Q: What does r2SCAN give for Nb<sub>2</sub>Mo<sub>2</sub>CN<sub>3</sub> (1 1 0) (space group P2/m, no. 10) (12.7 Å film)?
A: The density of states within about 0.2 eV of the Fermi level is 0.452 states/eV per atom.

Task: estimate the r2SCAN result for the (001) surface of Y6AuAg5 (space group P2/m) (7.6 Å film) (remark: doubtful).
Answer: density of states within about 0.2 eV of the Fermi level 0.920 states/eV per atom

Task: estimate the r2SCAN+rVV10+SOC result for H<sub>2</sub>CoO<sub>2</sub> (space group P-3m1, no. 164).
Answer: density of states within about 0.2 eV of the Fermi level 0.975 states/eV per atom, largest spin moment on one atom 2.703 μB and largest orbital moment on one atom, in size 0.460 μB

Q: What does rVV10 give for PdBiAs (0 0 1) (space group P2<sub>1</sub>3, no. 198) (12.7 Å film)?
A: The density of states within about 0.2 eV of the Fermi level is 0.413 states/eV per atom.